crystal	space group	method	computed E<sub>gap</sub> [eV]
PbMgF4	Cmc21	DFT-HSE06	6.36
Ca<sub>6</sub>PtAg<sub>3</sub>	P2<sub>1</sub>/m	DFT-r2SCAN	0.00
CaAg2GeF8	P2/m	DFT-r2SCAN	2.17
C<sub>30</sub>H<sub>30</sub>CoF<sub>6</sub>N<sub>6</sub>O<sub>2</sub>	P-1	DFT-HSE06	3.56
SrMg<sub>3</sub>Ge<sub>2</sub>	C2/m	DFT-HSE06	0.00
Rb<sub>3</sub>CdBr<sub>5</sub>	I4/mcm	DFT-HSE06	4.10
Sr<sub>2</sub>Cu<sub>3</sub>O<sub>5</sub>	Cmmm	DFT-HSE06	2.62
Fe<sub>2</sub>ScO<sub>2</sub>(BO<sub>3</sub>)	Pbam	DFT-HSE06	2.84
RbMnRhAs<sub>2</sub>	I-4m2	DFT-HSE06	0.00
Li2LaNpO2Te2	P4mm	DFT-HSE06	2.39
PdGeS<sub>3</sub>	C2/m	GW (G₀W₀@r²SCAN)	2.26
Na3AgCl4	I4/mmm	DFT-HSE06	3.65